Crystal	Symmetry	Theory	Result
low-temperature phase MnBi	P6_3/mmc, hexagonal	r2SCAN meta-GGA	electrons per atom (filled shells, Mn 3d) 5.5; band centre from the Fermi level (filled shells, Mn 3d) -3.62 eV; electrons per atom (filled shells, Bi 6s) 1.9; band centre from the Fermi level (filled shells, Bi 6s) -11.27 eV; electrons per atom (filled shells, Bi 6p) 3.8; band centre from the Fermi level (filled shells, Bi 6p) -2.95 eV
As1 Te1	P-1, triclinic	r2SCAN+rVV10	electrons per atom (filled shells, As 4s) 1.8; band centre from the Fermi level (filled shells, As 4s) -11.11 eV; electrons per atom (filled shells, As 4p) 3.1; band centre from the Fermi level (filled shells, As 4p) -4.10 eV; electrons per atom (filled shells, Te 5s) 1.9; band centre from the Fermi level (filled shells, Te 5s) -11.28 eV